indium zinc oxide (amorphous, 1 In per 1 Zn), O atom (bonded to 4 In; 3.97 Å from the defect) at an O vacancy with one H 2.3 Å away (charge -1; as H on metal; the missing O was bonded to 1 In and 3 Zn; the metals nearest to the vacant site are In at 1.9 Å, Zn at 2.0 Å, Zn at 2.2 Å, Zn at 2.2 Å and In at 3.0 Å); r²SCAN (remark: such values missed their lab check; a learned potential made the glass; it may ionize in a larger cell; metals trap two of the electrons, and in HSE06 such forms are almost never as stable as charge +1); ¹⁷O quadrupolar coupling constant C_Q: 2.36 MHz; quadrupolar asymmetry parameter ηQ: 0.64
gallium zinc oxide (amorphous, 5 Ga per 1 Zn), O atom (bonded to 3 Ga at 1.85 to 1.87 Å), sample 8, generated by quenching, no defect introduced; r²SCAN (remark: such values missed their lab check; a learned potential made the glass); ¹⁷O quadrupolar coupling constant C_Q: 5.99 MHz; quadrupolar asymmetry parameter ηQ: 0.03
In-Ga-Zn oxide (amorphous, 1:4:1 metal atomic ratio), O atom (bonded to 1 In, 2 Ga and 1 Zn at 1.88 to 2.18 Å), sample 8, generated by quenching, no defect introduced; HSE06 on r2SCAN geometries (remark: such values missed their lab check; a learned potential made the glass); ¹⁷O quadrupolar coupling constant C_Q: 1.78 MHz
indium zinc oxide (amorphous, 1 In per 5 Zn), O atom (bonded to 1 In and 3 Zn; 3.12 Å from the defect) at two interstitial H from a split H2 (charge 0; as one H on metal and a hydroxyl; the metals nearest to either H are Zn at 1.6 Å, Zn at 2.4 Å, Zn at 2.5 Å, In at 2.6 Å and In at 2.7 Å); HSE06 on r2SCAN geometries (remark: such values missed their lab check; a learned potential made the glass; includes a lasting rearrangement of the glass); ¹⁷O quadrupolar coupling constant C_Q: 0.90 MHz
indium gallium oxide (amorphous, 1 In per 5 Ga), O atom (bonded to 3 Ga at 1.86 to 1.89 Å), sample 4, generated by quenching, no defect introduced; HSE06 on r2SCAN geometries (remark: such values missed their lab check; a learned potential made the glass); ¹⁷O quadrupolar coupling constant C_Q: 5.78 MHz
In-Ga-Zn oxide (amorphous, 1:1:2 metal atomic ratio), O atom (bonded to 1 Ga and 2 Zn; 2.91 Å from the defect) at an O vacancy holding one H (charge +1; as H on metal; the missing O was bonded to 2 Ga and 1 Zn; nearest metals Ga at 1.8 Å, Zn at 2.2 Å, Ga at 2.9 Å, Zn at 3.1 Å and Zn at 3.2 Å); r²SCAN (remark: such values missed their lab check; a learned potential made the glass; includes a lasting rearrangement of the glass; the sign means little, as η is near 1); ¹⁷O quadrupolar coupling constant C_Q: 5.17 MHz; quadrupolar asymmetry parameter ηQ: 0.97
amorphous Ga-Zn oxide (Ga:Zn = 2:1), O atom (bonded to 1 Ga and 2 Zn; 3.71 Å from the defect) at interstitial H (charge +1; as a hydroxyl; nearest metals Ga at 2.3 Å, Zn at 2.5 Å, Zn at 2.5 Å, Ga at 2.9 Å and Ga at 3.1 Å); HSE06 on r2SCAN geometries (remark: such values missed their lab check; a learned potential made the glass); ¹⁷O quadrupolar coupling constant C_Q: 4.62 MHz
gallium zinc oxide (amorphous, 1 Ga per 2 Zn), O atom (bonded to 1 Ga and 2 Zn; to 2 Ga and 2 Zn without the defect; 3.40 Å from the defect) at an O vacancy (charge 0; the missing O was bonded to 2 Ga and 1 Zn; nearest metals Zn at 1.5 Å, Ga at 1.9 Å, Ga at 2.4 Å, Zn at 3.2 Å and Zn at 3.4 Å); HSE06 on r2SCAN geometries (remark: such values missed their lab check; a learned potential made the glass); ¹⁷O quadrupolar coupling constant C_Q: 3.54 MHz
Ga₂O₃ with an amorphous structure, O atom (bonded to 3 Ga at 1.80 to 2.06 Å), sample 7, generated by quenching, no defect introduced; r²SCAN (remark: such values missed their lab check; a learned potential made the glass); ¹⁷O quadrupolar coupling constant C_Q: 5.31 MHz; quadrupolar asymmetry parameter ηQ: 0.15
gallium zinc oxide (amorphous, 1 Ga per 1 Zn), O atom (bonded to 1 Ga and 3 Zn; to 1 Ga and 2 Zn without the defect; 3.81 Å from the defect) at an O vacancy with one H 4.0 Å away (charge -1; as H on metal; the missing O was bonded to 2 Ga and 2 Zn; the metals nearest to the vacant site are Ga at 1.3 Å, Zn at 1.8 Å, Zn at 2.1 Å, Zn at 3.2 Å and Zn at 3.4 Å); r²SCAN (remark: such values missed their lab check; a learned potential made the glass; metals trap two of the electrons); ¹⁷O quadrupolar coupling constant C_Q: 2.13 MHz; quadrupolar asymmetry parameter ηQ: 0.62
indium gallium oxide (amorphous, 3 In per 1 Ga), O atom (bonded to 4 In; 3.18 Å from the defect) at an O vacancy (charge +2; the missing O was bonded to 2 In and 1 Ga; nearest metals Ga at 2.0 Å, In at 2.5 Å, In at 3.0 Å, In at 3.2 Å and Ga at 3.4 Å); r²SCAN (remark: such values missed their lab check; a learned potential made the glass; includes a lasting rearrangement of the glass); ¹⁷O quadrupolar coupling constant C_Q: -5.12 MHz; quadrupolar asymmetry parameter ηQ: 0.45
In-Ga-Zn oxide (amorphous, 3:2:1 metal atomic ratio), O atom (bonded to 2 In, 1 Ga and 1 Zn; 2.80 Å from the defect) at an O vacancy (charge 0; the missing O was bonded to 1 In, 1 Ga and 1 Zn; nearest metals Zn at 1.5 Å, Ga at 1.7 Å, In at 2.5 Å, In at 3.1 Å and Ga at 3.4 Å); r²SCAN (remark: such values missed their lab check; a learned potential made the glass); ¹⁷O quadrupolar coupling constant C_Q: 1.32 MHz; quadrupolar asymmetry parameter ηQ: 0.39
indium gallium oxide (amorphous, 1 In per 2 Ga), O atom (bonded to 1 In and 2 Ga; 2.84 Å from the defect) at interstitial H (charge -1; as a hydroxyl; nearest metals Ga at 2.4 Å, Ga at 2.5 Å, Ga at 2.5 Å, In at 2.9 Å and Ga at 3.2 Å); HSE06 on r2SCAN geometries (remark: such values missed their lab check; a learned potential made the glass; metals trap two of the electrons, and in HSE06 such forms are almost never as stable as charge +1); ¹⁷O quadrupolar coupling constant C_Q: 5.90 MHz
In-Ga-Zn oxide (amorphous, 2:3:1 metal atomic ratio), O atom (bonded to 1 In and 2 Ga; 2.77 Å from the defect) at an O vacancy (charge 0; the missing O was bonded to 1 In and 2 Ga; nearest metals Ga at 1.6 Å, Ga at 1.6 Å, In at 2.3 Å, Ga at 3.5 Å and Ga at 3.8 Å); HSE06 on r2SCAN geometries (remark: such values missed their lab check; a learned potential made the glass; the sign means little, as η is near 1); ¹⁷O quadrupolar coupling constant C_Q: 4.46 MHz
amorphous In-Ga oxide (In:Ga = 2:1), O atom (bonded to 3 In and 1 Ga; 3.75 Å from the defect) at an O vacancy holding one H (charge +1; as H on metal; the missing O was bonded to 4 In; nearest metals In at 2.1 Å, In at 2.1 Å, In at 2.4 Å, In at 2.5 Å and Ga at 3.4 Å); r²SCAN (remark: such values missed their lab check; a learned potential made the glass); ¹⁷O quadrupolar coupling constant C_Q: 2.03 MHz; quadrupolar asymmetry parameter ηQ: 0.71
In-Ga-Zn oxide (amorphous, 4:1:1 metal atomic ratio), O atom (bonded to 3 In; 3.03 Å from the defect) at an O vacancy (charge +2; the missing O was bonded to 3 In and 1 Ga; nearest metals Ga at 2.3 Å, In at 2.6 Å, In at 2.6 Å, In at 2.6 Å and Zn at 2.7 Å); HSE06 on r2SCAN geometries (remark: such values missed their lab check; a learned potential made the glass); ¹⁷O quadrupolar coupling constant C_Q: 5.25 MHz
amorphous In-Ga-Zn oxide (In:Ga:Zn = 5:1:3), O atom (bonded to 4 In and 1 Zn; 3.16 Å from the defect) at an O vacancy holding two H (charge +2; as one H on metal and a hydroxyl; the missing O was bonded to 2 In and 2 Zn; nearest metals In at 1.9 Å, Zn at 2.1 Å, Zn at 2.2 Å, In at 2.6 Å and Zn at 3.7 Å); r²SCAN (remark: such values missed their lab check; a learned potential made the glass); ¹⁷O quadrupolar coupling constant C_Q: -2.13 MHz; quadrupolar asymmetry parameter ηQ: 0.59
indium zinc oxide (amorphous, 5 In per 1 Zn), O atom (bonded to 3 In and 1 Zn at 2.02 to 2.29 Å), sample 4, generated by quenching, no defect introduced; r²SCAN (remark: such values missed their lab check; a learned potential made the glass); ¹⁷O quadrupolar coupling constant C_Q: 0.91 MHz; quadrupolar asymmetry parameter ηQ: 0.16
InGaZnO₄ (amorphous, quench rate = 270 K/ps), O atom (bonded to 1 In, 1 Ga and 1 Zn; 3.08 Å from the defect) at interstitial H (charge +1; as a hydroxyl; nearest metals Zn at 2.3 Å, Zn at 2.5 Å, Ga at 2.7 Å, Ga at 3.0 Å and In at 3.0 Å); r²SCAN (remark: such values missed their lab check; a learned potential made the glass); ¹⁷O quadrupolar coupling constant C_Q: 4.34 MHz; quadrupolar asymmetry parameter ηQ: 0.30
amorphous In-Zn oxide (In:Zn = 2:1), O atom (bonded to 2 In and 1 Zn; 3.43 Å from the defect) at an O vacancy holding one H (charge -1; as H on metal; the missing O was bonded to 3 In and 1 Zn; nearest metals In at 1.8 Å, In at 2.3 Å, Zn at 2.7 Å, In at 3.7 Å and In at 3.8 Å); r²SCAN (remark: such values missed their lab check; a learned potential made the glass; it may ionize in a larger cell; metals trap two of the electrons, and in HSE06 such forms are almost never as stable as charge +1); ¹⁷O quadrupolar coupling constant C_Q: 4.97 MHz; quadrupolar asymmetry parameter ηQ: 0.24
In-Ga-Zn oxide (amorphous, 1:3:2 metal atomic ratio), O atom (bonded to 1 In, 1 Ga and 1 Zn at 1.95 to 2.10 Å), sample 8, generated by quenching, no defect introduced; HSE06 on r2SCAN geometries (remark: such values missed their lab check; a learned potential made the glass); ¹⁷O quadrupolar coupling constant C_Q: 4.91 MHz
In-Ga-Zn oxide (amorphous, 1:1:4 metal atomic ratio), O atom (bonded to 2 In, 1 Ga and 1 Zn; 3.68 Å from the defect) at interstitial H (charge -1; as a hydroxyl; nearest metals Ga at 2.4 Å, Ga at 2.6 Å, Ga at 2.6 Å, Zn at 2.7 Å and Zn at 2.8 Å); LAK on r2SCAN geometries (remark: such values missed their lab check; a learned potential made the glass; it may ionize in a larger cell; metals trap two of the electrons, and in HSE06 such forms are almost never as stable as charge +1; includes a lasting rearrangement of the glass); ¹⁷O quadrupolar coupling constant C_Q: -1.74 MHz
amorphous In-Ga-Zn oxide (In:Ga:Zn = 2:1:3), O atom (bonded to 1 In and 2 Zn at 1.90 to 2.11 Å), defect-free, quenched sample 4; r²SCAN (remark: such values missed their lab check; a learned potential made the glass); ¹⁷O quadrupolar coupling constant C_Q: 3.50 MHz; quadrupolar asymmetry parameter ηQ: 0.28
gallium zinc oxide (amorphous, 1 Ga per 5 Zn), O atom (bonded to 4 Zn; 2.65 Å from the defect) at interstitial H (charge +1; as a hydroxyl; nearest metals Zn at 2.4 Å, Zn at 2.5 Å, Zn at 2.5 Å, Zn at 2.6 Å and Zn at 2.8 Å); HSE06 on r2SCAN geometries (remark: such values missed their lab check; a learned potential made the glass; includes a lasting rearrangement of the glass; the sign means little, as η is near 1); ¹⁷O quadrupolar coupling constant C_Q: 1.87 MHz